DFT results

| Compound | Space group | System | Method | Remark | Result |
|---|---|---|---|---|---|
| monoclinic Cd3Hg2ZnTe6 | Cm | ε_biax = +3% in the (001) plane, all other strains zero | PET-MAD-S 1.6 (machine-learned potential) | - | strain energy 16.22 meV atom⁻¹; mean in-plane stress (negative in compression) 2.390 GPa |
| tetragonal Y4Rh3Pt | P4/mmm | ε_biax = +3% in the (110) plane, all other strains zero | GGA-PBEsol | doubtful | strain energy 26.89 meV atom⁻¹ |
| Sr3SiO | Pnma | +2.25% shear strain between [010] and [001] | GGA-PBEsol | - | strain energy 1.371 meV atom⁻¹; σ_shear 0.781 GPa |
| cubic Mg6Si2NF | Fm-3m | ε_biax = +1.6% in the (111) plane, all other strains zero | HSE | - | strain energy 4.417 meV atom⁻¹; mean in-plane stress (negative in compression) 2.748 GPa |
| Mo3Te4 | R-3 | +2% uniaxial strain along [0001] | r2SCAN+D3(BJ)-ATM | - | strain energy 1.013 meV atom⁻¹; axial stress under uniaxial loading (tensile positive) 0.502 GPa |
| tetragonal BaCu2O2 | I41/amd | ε_biax = +3% in the (110) plane, all other strains zero | HSE | doubtful: two programs disagree under PBEsol | strain energy 14.49 meV atom⁻¹ |
| tetragonal BaZn2Bi2 | I4/mmm | [110] axis strained by +1.5%, remaining dimensions unchanged | GGA-PBEsol | doubtful | strain energy 0.982 meV atom⁻¹ |
| WMo2S2Se2Te2 | P3m1 | -2% biaxial strain in the (0001) plane | r2SCAN+D3(BJ) | - | strain energy 12.55 meV atom⁻¹; mean in-plane stress (negative in compression) -4.801 GPa |
| orthorhombic HfZr3Ti4Ge4 | Amm2 | biaxially strained by -2.4% in the (010) plane | PET-OMat-S (machine-learned potential) | - | strain energy 19.83 meV atom⁻¹; mean in-plane stress (negative in compression) -7.610 GPa |
| monoclinic LiBi4Nb3O14 | C2/c | shear strain of +4.5% between the [001] and [010] directions | PET-MAD-S 1.6 (machine-learned potential) | - | strain energy 4.426 meV atom⁻¹; σ_shear 2.304 GPa |
| Sr3V2O8 | C2 | +1.6% biaxial strain in the (001) plane, other dimensions held | GGA-PBEsol | - | strain energy 3.230 meV atom⁻¹; mean in-plane stress (negative in compression) 2.578 GPa |
| Al4ZrTi2O12 | R-3 | +1.5% uniaxial strain along [11-20] | rigid-ion Morse (force field) | - | strain energy 2.063 meV atom⁻¹; axial stress under uniaxial loading (tensile positive) 4.527 GPa |